When TiNb₂Mg (P4/mmm) (with the lattice vectors of MgZr₂Ti) is calculated with MACE-MPA-0 (machine-learned potential), the lowest optical phonon at the zone centre (negative if imaginary) is 83.89 cm⁻¹.
We ran r2SCAN on SrPdF6 (Fm-3m) and found that its lowest optical phonon at the zone centre (negative if imaginary) is -40.21 cm⁻¹, its mean electronic relative permittivity is 2.169, its long-wavelength refractive index (mean over directions) is 1.473 and its birefringence (extraordinary less ordinary index) is 0.000.
We ran PET-OMat-S (machine-learned potential) on ZnCd4SeTe4 (Imm2) and found that its lowest optical phonon at the zone centre (negative if imaginary) is 30.18 cm⁻¹.
We ran PBEsol on ordered Cd₀.₂₅Zn₀.₇₅Se₀.₇₅Te₀.₂₅ (P3m1) (+1.5% axial strain in the [112̄0] direction) and found that its lowest optical phonon at the zone centre (negative if imaginary) is 26.73 cm⁻¹.
We ran r2SCAN on CrNaCsCl₆ (P312) (with the lattice vectors of CsNaMoCl₆) and found that its lowest optical phonon at the zone centre (negative if imaginary) is -396.1 cm⁻¹.
When AuHgBa₂As₂ (P6̄m2) is calculated with PBEsol, the lowest optical phonon at the zone centre (negative if imaginary) is -43.49 cm⁻¹.
We ran GFN1-xTB (tight binding) on Al₂InAs₃ (Imm2) ((001)-plane biaxial strain: -1.2%) and found that its lowest optical phonon at the zone centre (negative if imaginary) is -25.66 cm⁻¹.
We ran vdW-DF2 on YInTe₂ (R3m) (with the lattice vectors of InBiTe₂) and found that its lowest optical phonon at the zone centre (negative if imaginary) is 38.91 cm⁻¹.
When Hf4IrAu (P4/mmm) (+1% uniaxial strain along [001]) is calculated with HSE06, the lowest optical phonon at the zone centre (negative if imaginary) is 63.48 cm⁻¹.
When VTi₂Si₂Ge (Cmmm) is calculated with PBEsol, the lowest optical phonon at the zone centre (negative if imaginary) is 58.96 cm⁻¹, the electron-phonon coupling constant λ is 0.878 and the electrons' mean free path at 300 K is 2.851 nm.
We ran PET-MAD-S 1.6 (machine-learned potential) on PbFCl-type LaSeF (P4/nmm) and found that its lowest optical phonon at the zone centre (negative if imaginary) is 72.13 cm⁻¹, its mean lattice thermal conductivity at 300 K is 3.593 W/(m K), its lattice thermal conductivity across the c axis at 300 K is 3.901 W/(m K), its lattice thermal conductivity along the c axis at 300 K is 2.977 W/(m K) and its mean lattice thermal conductivity at 300 K with a single isotope of each element is 3.621 W/(m K).
When SnAuPdSc (F4̄3m) is calculated with PET-MAD-S 1.6 (machine-learned potential), the lowest optical phonon at the zone centre (negative if imaginary) is 53.88 cm⁻¹.
We ran PBEsol on BiZr₂Sb (R3m) (-0.75% axial strain in the [0001] direction) and found that its lowest optical phonon at the zone centre (negative if imaginary) is 107.8 cm⁻¹.
When GeSi₂ (P3̄m1) ((0001)-plane biaxial strain: +1.5%) is calculated with PBEsol, the lowest optical phonon at the zone centre (negative if imaginary) is 71.14 cm⁻¹, the mean lattice thermal conductivity at 300 K is 61.59 W/(m K), the lattice thermal conductivity across the c axis at 300 K is 67.93 W/(m K), the lattice thermal conductivity along the c axis at 300 K is 48.91 W/(m K) and the mean lattice thermal conductivity at 300 K with a single isotope of each element is 69.66 W/(m K).
We ran PBEsol on AcLi₂NaP₂ (P3̄m1) ((0001)-plane biaxial strain: -1.5%) and found that its lowest optical phonon at the zone centre (negative if imaginary) is 104.6 cm⁻¹.
When FrBrCl (C2/m) is calculated with r2SCAN, the lowest optical phonon at the zone centre (negative if imaginary) is 17.68 cm⁻¹, the mean electronic relative permittivity is 3.092 and the long-wavelength refractive index (mean over directions) is 1.758.